First-principles data

| crystal | symmetry | case | method | result |
|---|---|---|---|---|
| AlN (aluminium nitride) | P6$_{3}$mc | wurtzite phase, strained uniaxially along the (0001) normal, zero transverse strain | DFT-PBEsol | true stress σ at a tensile strain of 1.2% 4.25 GPa; true stress σ at a tensile strain of 3% 10.6 GPa; true stress σ at a tensile strain of 6% 20.6 GPa; true stress σ at a tensile strain of 9% 29.3 GPa; true stress σ at a tensile strain of 12% 36.0 GPa; true stress σ at a tensile strain of 15% 39.2 GPa |
| Si | Fd-3m | ordered alloy with Mg on 1 of 16 Si sites, neutral Si15Mg cell of symmetry F-43m, in tension along [111], other stresses relaxed | DFT-r2SCAN | true stress σ at a tensile strain of 15% 15.2 GPa; true stress σ at a tensile strain of 17.5% 15.7 GPa; true stress σ at a tensile strain of 20% 15.3 GPa |